With r2SCAN+rVV10, we obtain for ZrBr2 (zirconium dibromide) (Pmn2_1, No. 31) a net magnetization of 0.00 μB per atom. With r2SCAN, we obtain for RhSbAs (P2_1/c, No. 14) a net magnetization of 0.00 μB per atom. With r2SCAN, we obtain for Be3AgLuS5 (R3m, No. 160) a net magnetization of 0.00 μB per atom. Calculations on SiB6 (silicon hexaboride) (R-3m, No. 166) with r2SCAN yield a net magnetization of 0.08 μB per atom. Calculations on Cd2Hg2LaCs (P-3m1, No. 164) with r2SCAN (remark: the magnetic order is undecided) yield a net magnetization of 0.03 μB per atom. Calculations on IrTlI6 (R-3, No. 148) with rev-vdW-DF2 yield a net magnetization of 0.00 μB per atom. Calculations on Na2CO3 (sodium carbonate) (Cc, No. 9) with PBEsol yield a net magnetization of 0.00 μB per atom. With HSE06, we obtain for Cd3SiO5 (P-43m) a net magnetization of 0.00 μB per atom. With r2SCAN, we obtain for InFe2CuSe4 (I-42m, No. 121) a net magnetization of 0.00 μB per atom. Calculations on Mo2NaS4 (R-3m, No. 166) with PBEsol yield a net magnetization of 0.00 μB per atom. Calculations on YbLa2S4 (I-42d, No. 122) with r2SCAN yield a net magnetization of 0.00 μB per atom. With r2SCAN, we obtain for W4Tc (I4/m) a net magnetization of 0.00 μB per atom.